Calculated properties

formula	case	functional	remark	result
beryllium in place of an titanium atom in amorphous Ti35Al15N50	mean value over the sites sampled	PBEsol on r2SCAN geometries	not checked against measurements; a learned potential made the glass; only 1 site gave a value; sites were chosen for an easy hop of the host's atom	binding energy to a neighboring Ti vacancy (positive = attractive) -0.45 eV; energy barrier for hopping into an adjacent Ti vacancy 0.25 eV; relative activation energy for vacancy hopping vs Ti (barrier difference less binding) -0.02 eV
potassium in place of an titanium atom in amorphous Ti35Al15N50	mean value over the sites sampled	r2SCAN	not checked against measurements; a learned potential made the glass; only 1 site gave a value; sites were chosen for an easy hop of the host's atom	binding energy to a neighboring Ti vacancy (positive = attractive) 1.29 eV; energy barrier for hopping into an adjacent Ti vacancy 0.17 eV
yttrium in place of an titanium atom in amorphous Ti38B25N37	mean value over the sites sampled	RPBE on r2SCAN geometries	not checked against measurements; a learned potential made the glass; only 2 sites gave a value; sites were chosen for an easy hop of the host's atom	binding energy to a neighboring Ti vacancy (positive = attractive) 0.75 eV; relative activation energy for vacancy hopping vs Ti (barrier difference less binding) -1.47 eV
potassium in place of an titanium atom in amorphous TiN	mean value over the sites sampled	RPBE on r2SCAN geometries	not checked against measurements; a learned potential made the glass; some hops differ from the host atom's; only 2 sites gave a value; sites were chosen for an easy hop of the host's atom	binding energy to a neighboring Ti vacancy (positive = attractive) -0.01 eV; relative activation energy for vacancy hopping vs Ti (barrier difference less binding) -0.03 eV
bismuth in place of an titanium atom in amorphous Ti47N33O20	mean value over the sites sampled	RPBE on r2SCAN geometries	not checked against measurements; a learned potential made the glass; only 2 sites gave a value; sites were chosen for an easy hop of the host's atom	binding energy to a neighboring Ti vacancy (positive = attractive) 0.45 eV
vanadium in place of an titanium atom in amorphous TiB2	mean value over the sites sampled	PBEsol on r2SCAN geometries	not checked against measurements; a learned potential made the glass; sites were chosen for an easy hop of the host's atom	binding energy to a neighboring Ti vacancy (positive = attractive) -0.06 eV; energy barrier for hopping into an adjacent Ti vacancy 2.10 eV; relative activation energy for vacancy hopping vs Ti (barrier difference less binding) 0.42 eV